{"compound": "CsTl2InCl6", "space_group": "R-3", "method": "r2SCAN+rVV10", "ΔEf [eV per atom]": -1.54}